Calculated properties

ReSSe, two-dimensional crystal / PBE / work function 4.26 eV
SnSTe, sheet, on the lattice of WSTe / PBE (remark: doubtful) / work function 4.80 eV
titanium(IV) selenide (TiSe2), two-dimensional crystal, +0.5% biaxial strain in its plane / r²SCAN (remark: doubtful) / work function 5.42 eV
WReS4, two-dimensional crystal / PBEsol / work function 4.35 eV
carbon (C), two-dimensional crystal, +4% uniaxial strain in its plane, at right angles to a shortest lattice vector / HSE03 (remark: doubtful) / work function 4.40 eV
SnSeTe, two-dimensional crystal, +2.4% biaxial strain in its plane / PBEsol (remark: doubtful) / work function 5.20 eV
tantalum(IV) selenide (TaSe2), two-dimensional crystal / PBEsol / work function 5.43 eV
ReMoS4, two-dimensional crystal, +0.8% uniaxial strain in its plane, at right angles to a shortest lattice vector / PBE / work function 4.33 eV
SnZrSe2Te2, sheet / PBE (remark: doubtful) / work function 5.51 eV
Ca2FeO3Cl, two-dimensional crystal, +2% biaxial strain in its plane / PBEsol / work function 4.80 eV
Nb2CO2, two-dimensional crystal, +2% biaxial strain in its plane / r²SCAN / work function 5.62 eV
TaMoO4, sheet / RPBE / work function 7.47 eV
TaPtS4, two-dimensional crystal, +3% biaxial strain in its plane / PBE / work function 5.34 eV
NbSSe, two-dimensional crystal / PBEsol (remark: doubtful) / work function 5.69 eV
BiTaSe4, two-dimensional crystal, +0.5% uniaxial strain in its plane, at right angles to a shortest lattice vector / PBE / work function 5.51 eV
gallium monophosphide (GaP), two-dimensional crystal / PBEsol / work function 5.61 eV
CdNiTiTe4, sheet, +1% biaxial strain in its plane / PBE (remark: doubtful) / work function 4.61 eV
CrAsS4, two-dimensional crystal / PBEsol (remark: not the ground state) / work function 5.71 eV
Nb3WS4Se4, sheet, +3% uniaxial strain in its plane, at right angles to a shortest lattice vector / WC (remark: doubtful) / work function 5.61 eV
Fe2AsI, sheet / rVV10 (remark: doubtful) / work function 5.25 eV
TaSnSe4, two-dimensional crystal, +1.5% uniaxial strain along a shortest lattice vector / PBE / work function 5.23 eV
ordered Hf0.5Zr0.5SeTe, two-dimensional crystal, +1.5% uniaxial strain along a shortest lattice vector / PBEsol / work function 5.04 eV
HfSnSe2S2, sheet, +1.6% uniaxial strain in its plane, at right angles to a shortest lattice vector / TPSS (remark: doubtful) / work function 6.08 eV
NbWS2Se2, sheet, +1.5% biaxial strain in its plane / PBEsol (remark: doubtful) / work function 5.36 eV